Calculated properties

Cd₃F₂Br₄ [I4/mmm], at p = 1.5 GPa / GGA-PBE / V/N 30.0 Å³ per atom
HfZrO₄ [P2₁/c] / SevenNet-0 (machine-learned potential) / V/N 13.0 Å³ per atom